Computed values

With r²SCAN on r²SCAN+rVV10 geometries, we obtain for a surface Mo atom (bonded to 10 Mo, and to 2 C of the adsorbate; 0.1 Å below the adsorbate-free surface's top heavy atom) beside intact adsorbed Cr(CO)6 on adsorbate-free Mo(110) (coverage 0.89 per nm²) a Bader charge of Mo (ground state) of 0.35 e and a Bader charge of Mo (with the core hole, counting its charge) of -0.13 e.